Calculated properties

formula	space group	case	theory	remark	result
BaMgTe2O7	Ama2	La substituting for Ba, 1 in 4	PBEsol+D3(BJ)	doubtful: it includes the strain energy of another functional's geometry	substitution energy -0.74 eV
ordered Ta0.25Nb0.75C	Pm-3m, no. 221	point defect Vac_Nb[0], cell size N_atoms = 32	optB88-vdW	-	density of states within about 0.4 eV of the Fermi level 0.347 states/eV per atom
WCl3Br	C2/m, no. 12	point defect I_Cl (2-fold site), x_I = 2.78%	evGW0@r2SCAN	-	calculated widest gap near the Fermi level 1.484 eV; calculated gap between filled and empty levels 1.484 eV
AgAuSn	F-43m, no. 216	(110) facet, 9.0-Å-thick slab	hybrid DFT (HSE06)	doubtful	density of states within about 0.2 eV of the Fermi level 0.244 states/eV per atom
Ag2ZnSiO4	Pc, no. 7	point defect Cu_Zn, 1 out of 4	r2SCAN+D3(BJ)-ATM	-	calculated widest gap near the Fermi level 0.726 eV; calculated gap between filled and empty levels 0.726 eV
CaCoMnGe2	I-4m2	(100) surface, 3.9 Å film	DFT (PBEsol)	-	work function 3.73 eV
ordered K0.5Rb1.5NaIrBr6	Cm, no. 8	-	DFT (LDA)	doubtful: it includes the strain energy of another functional's geometry	energy of mixing from Rb2NaIrBr6 and K2NaIrBr6 in the P-3m1 structure 0.062 meV/atom
Ba2ZnN2	I4/mmm, no. 139	point defect O_i[0], cell size N_atoms = 25	DFT (r2SCAN)	-	largest shift of a host atom 0.213 Å
Hf3Ti4N7	R3m, no. 160	point defect O_N (site 1 of 7), x_O = 4.76%	DFT (PBEsol)	-	density of states within about 0.4 eV of the Fermi level 0.379 states/eV per atom
Pt3Pd4Au	C2/m, no. 12	-	TM	-	density of states within about 0.4 eV of the Fermi level 1.501 states/eV per atom
Hf2Zr2C3	P-1, no. 2	-	hybrid DFT (HSE06)	doubtful: it includes the strain energy of another functional's geometry	formation energy -0.96 eV per atom
La5P4S	I4/mmm, no. 139	-	DFT (PBEsol)	-	elastic constant C33 189.7 GPa; elastic constant C44 31.60 GPa; Poisson's ratio (Hill average) 0.258; longitudinal speed of sound in a polycrystal 5.164 km/s; transverse speed of sound in a polycrystal 2.950 km/s; elastic Debye temperature 328.3 K